Simulation summary

compound; symmetry; theory; remark; energy of mixing from Cu3N and Cu3As in the Pm-3m structure [meV/atom]
AsCu6N; #225; r2SCAN meta-GGA; doubtful: the cell and its end members may not have kept one structure; 12.37